Ga2O3, C migration by the interstitial mechanism, β-phase, charge +4; RPA+ on r²SCAN's orbitals (remark: this method missed its lab check); [0 1 0] migration barrier: 1.44 eV
quadruple perovskite Cu$_3$O$_{12}$Ru$_4$Sr(100) surface, outermost layer SrCu$_3$O$_4$, subsurface 2 O; r2SCAN; WF: 3.54 eV
indium gallium zinc oxide (P2/m), nearest-neighbor $\mathrm{Si_{Ga}}$–$\mathrm{F_{i}}$ pair, modeled as an ordered alloy; r2SCAN (remark: Si_Ga–F_i can rearrange into a lower defect; F_i can rearrange into a lower defect); binding energy of the complex (($\mathrm{Si_{Ga}}$–$\mathrm{F_{i}}$)[+] from $\mathrm{Si_{Ga}}$[+] + $\mathrm{F_{i}}$[0], energy cost of separating the pair): -0.04 eV
HgP$_2$(110) surface (Pna2$_1$), outermost layer Hg, subsurface HgP$_2$, from the bulk band edges; r2SCAN; valence band maximum below the vacuum level: 4.95 eV
dipalladium silicide (P-62m), Au at infinite dilution; r2SCAN (remark: it replaces Pd; with a chemical potential of -1.02 eV for the replaced atom); E$_{sol}$ relative to the pure solute element: -0.07 eV
AlCo$_4$Fe$_3$ (P4/mmm), neutral point defect $\mathrm{V_{Al}}$, Al-rich limit; r2SCAN (remark: ends as Co on Al's site beside a vacancy of Co); defect formation enthalpy ΔH$_f$: 3.36 eV
BaCaCuO$_3$(11-1) surface (C2/m), outermost layer Ba, subsurface O, from the bulk band edges; HSE06; E$_{vac}$ − E$_{CBM}$: 1.22 eV
Lu$_4$O$_{12}$Zr$_3$ (P1), point defect $\mathrm{Nb_{Zr}}$, site 1a: 0.39 0.69 0.86; r²SCAN with HSE06 band edges; number of unpaired electrons (q = +1): 0.00; number of unpaired electrons (q = 0): 1; number of unpaired electrons (q = -1): 2; number of unpaired electrons (q = -2): 1
Hg$_x$Sr$_{1-x}$Se (x = 0.943) (F-43m), random solid solution; r²SCAN+rVV10 (remark: The cell didn't keep the structure that is given, since its atoms moved up to 1.9 Å from their sites, so its values are those of a distorted form); enthalpy of formation: -0.33 eV/atom
AuAl$_{5}$Te$_{8}$ (P$\bar{4}$2m), neutral V$_{\mathrm{Au}}$ center, Au-rich chemical potentials; r²SCAN+rVV10; defect formation energy (no ionic relaxation): 0.44 eV
barium magnesium tetrafluoride (Cmc2$_1$), point defect $\mathrm{V_{F}}$, site 4a: 0 0.48 0.35; r²SCAN with HSE06 band edges; zero-phonon energy for hole capture at a centre of charge 0: 7.64 eV; Franck-Condon shift d$_{FC}$ for capture of a hole by a center of charge 0: 2.02 eV; average phonon energy ⟨ħω⟩ for hole trapping at a defect of charge 0: 34 meV; lower limit of the Huang-Rhys parameter for hole capture at q = 0: 59.4; classical barrier for nonradiative hole capture in charge state 0: 3.93 eV; PL band maximum ħω_max for radiative capture of a VBM hole in charge state 0: 5.63 eV
Ba$_2$HfO$_4$ (I4/mmm), point defect $\mathrm{K_{Ba}}$; r²SCAN with HSE06 band edges; acceptor level (0/−) above E$_v$: 0.81 eV; acceptor level (0/−) below E$_c$: 4.04 eV